Pb8CdB6O18 [R-3] by r2SCAN meta-GGA → conduction-band effective mass parallel to the ab plane 1.9 m₀, m_e*[001] 5.1 m₀